Calculated properties

At the hybrid DFT (HSE06) level, the S_{O} defect (site 4 of 4) in Ba₃O₇Sn₂ [Cmmm, orthorhombic] (1 out of 14) shows a calculated widest gap near the Fermi level of 2.720 eV and a calculated gap between filled and empty levels of 2.720 eV.
According to HLE17, HKSe₃ [P1̄, triclinic] has a calculated widest gap near the Fermi level of 1.078 eV and a calculated gap between filled and empty levels of 1.078 eV.